First-principles data

S in place of one Ir atom 0.3 Å below the Al/Ir-terminated IrAl(110) surface, S relaxes off the site by rev-vdW-DF2 (remark: this method missed its lab check on pure metals; metastable, as the impurity lies lower away from the site) -> S_Ir defect formation energy with chemical potentials from gas-phase H2S minus H2 for S and the elemental solid for Ir -0.10 eV, ΔE_seg (this site minus the equivalent site at 4.4 Å depth) -3.62 eV
Si-terminated TaSi2(10-12) with one Ta atom replaced by Si at a depth of 3.3 Å by rev-vdW-DF2 (remark: this method missed its lab check on pure metals; metastable, as a structure with a displaced host atom lies lower) -> substitutional energy of Si at the Ta site (μ_Si and μ_Ta from the pure solids) 3.46 eV, ΔE_seg (this site minus the equivalent site at 4.2 Å depth) -0.46 eV
CoSi(100) slab with one Pt atom substituted at the Co site 3.0 Å below its Co/Si-terminated surface by r2SCAN+rVV10 on rescaled rev-vdW-DF2 geometries (remark: the same calculation in rev-vdW-DF2 missed its lab check on pure metals; the slab may have a lower magnetic state; the clean slab may be magnetic) -> Pt-on-Co substitutional formation energy E_form with chemical potentials from the elemental solids (Co ferromagnetic) 0.37 eV
one Ag atom filling a single Mo vacancy 1.5 Å beneath the Si-terminated (110) facet of Mo3Si, Ag displaced from the lattice site after relaxation by BEEF-vdW on rescaled rev-vdW-DF2 geometries (remark: the same calculation in rev-vdW-DF2 missed its lab check on pure metals) -> substitutional energy of Ag at the Mo site (μ_Ag and μ_Mo from the pure solids) 1.66 eV, ΔE_seg (this site minus the equivalent site at 4.1 Å depth) -1.24 eV
W-site Rh in amorphous Ru46W28N26, averaged over sites by PBEsol on r2SCAN geometries (remark: not checked against measurements; a learned potential made the glass; only 2 sites gave a value) -> substitutional energy with respect to bulk rhodium and bulk tungsten 1.03 eV
Br in place of one Ni atom 4.2 Å below the Al/Ni-terminated NiAl(110) surface by r2SCAN+rVV10 on rescaled rev-vdW-DF2 geometries (remark: the same calculation in rev-vdW-DF2 missed its lab check on pure metals) -> energy to replace nickel with bromine, using ferromagnetic solid nickel and gas-phase HBr minus ½ H2 as reservoirs 5.47 eV
one Hf atom filling a single Si vacancy in the top atomic layer of the Si-terminated (111) facet of CoSi2 by BEEF-vdW on rescaled rev-vdW-DF2 geometries (remark: the same calculation in rev-vdW-DF2 missed its lab check on pure metals; the thin clean slab is slightly more stable with its upper planes slid) -> substitutional energy of Hf at the Si site (μ_Hf and μ_Si from the pure solids) 0.31 eV, ΔE_seg (this site minus the equivalent site at 6.1 Å depth) -0.14 eV
Ta in place of one Si atom in the top plane of the Ru/Si-terminated CsCl-type RuSi(110) surface by BEEF-vdW on rescaled rev-vdW-DF2 geometries (remark: the same calculation in rev-vdW-DF2 missed its lab check on pure metals) -> substitutional energy of Ta at the Si site (μ_Ta and μ_Si from the pure solids) 0.56 eV, ΔE_seg (this site minus the equivalent site at 4.2 Å depth) 0.10 eV
substitutional Ni impurity at a lattice site 5.4 Å beneath the (100) surface of Cu by RPBE on rescaled rev-vdW-DF2 geometries (remark: the same calculation in rev-vdW-DF2 missed its lab check on pure metals) -> substitution energy relative to bulk Cu and ferromagnetic bulk Ni 0.00 eV
Ge in place of one Ru atom 3.9 Å below the stepped Ru(10-15) surface by BEEF-vdW on rescaled rev-vdW-DF2 geometries (remark: the same calculation in rev-vdW-DF2 missed its lab check on pure metals) -> substitutional energy of Ge at the Ru site (μ_Ge and μ_Ru from the pure solids) 0.18 eV
Al in place of one Si atom in the top plane of the Mo/Si-terminated tetragonal MoSi2(110) surface by BEEF-vdW on rescaled rev-vdW-DF2 geometries (remark: the same calculation in rev-vdW-DF2 missed its lab check on pure metals) -> substitutional energy of Al at the Si site (μ_Al and μ_Si from the pure solids) -0.26 eV, ΔE_seg (this site minus the equivalent site at 4.5 Å depth) -0.43 eV
Ge in place of one Ni atom in the top plane of the ferromagnetic Ni(111) surface by rev-vdW-DF2 (remark: this method missed its lab check on pure metals) -> Ge-on-Ni substitutional formation energy E_form with chemical potentials from the elemental solids (Ni ferromagnetic) -1.64 eV, ΔE_seg (this site minus the equivalent site at 4.0 Å depth) -0.81 eV